Simulation summary

1. NaAgGaAlO<sub>4</sub> (space group P3m1, No. 156): r2SCAN+rVV10 (remark: or more) maximum eigenvalue of the hole effective-mass tensor 50 m_0
2. ScRhO3 (space group R3c): r2SCAN+rVV10 maximum eigenvalue of the hole effective-mass tensor 4.14 m_0, energy separation to the next band at the valence band maximum 0.34 eV, smallest energy separation to the next band among states near the valence band maximum 0.00 eV, energy separation between the VBM and the opposite-spin valence band edge 0.00 eV
3. GeSi<sub>2</sub>O<sub>6</sub> (space group P2<sub>1</sub>2<sub>1</sub>2<sub>1</sub>, No. 19): r²SCAN (remark: or more) maximum eigenvalue of the hole effective-mass tensor 50 m_0
4. TlTaO3F2 (space group Cc): a calculation of effective masses (r2SCAN on HSE06's structure, without spin-orbit coupling) (remark: or more) maximum eigenvalue of the hole effective-mass tensor 50 m_0
5. Pb<sub>12</sub>Bi<sub>2</sub>Se<sub>15</sub> (space group I4/m, No. 87): r2SCAN+rVV10 maximum eigenvalue of the hole effective-mass tensor 0.30 m_0, energy separation to the next band at the valence band maximum 0.47 eV, smallest energy separation to the next band among states near the valence band maximum 0.15 eV, energy separation between the VBM and the opposite-spin valence band edge 0.00 eV
6. Zr<sub>2</sub>GeO<sub>6</sub> (space group Pbcn, No. 60): r²SCAN maximum eigenvalue of the hole effective-mass tensor 17.79 m_0, energy separation to the next band at the valence band maximum 0.05 eV, smallest energy separation to the next band among states near the valence band maximum 0.00 eV, energy separation between the VBM and the opposite-spin valence band edge 0.00 eV
7. Ge<sub>3</sub>W<sub>4</sub>S<sub>11</sub> (space group P-3, No. 147): r2SCAN+rVV10 (remark: or more) maximum eigenvalue of the hole effective-mass tensor 50 m_0
8. ZnIn2O2F4 (space group P42/mnm): r2SCAN+rVV10 (remark: or more) maximum eigenvalue of the hole effective-mass tensor 50 m_0
9. TmTh<sub>2</sub>Pt<sub>2</sub>AgSn<sub>3</sub> (space group P3m1, No. 156): r²SCAN maximum eigenvalue of the hole effective-mass tensor 0.70 m_0, energy separation to the next band at the valence band maximum 0.00 eV, smallest energy separation to the next band among states near the valence band maximum 0.00 eV, energy separation between the VBM and the opposite-spin valence band edge 0.00 eV